Calculated properties

* NbWHfTiO8 [Pm, monoclinic]: LDA formation energy -3.11 eV/atom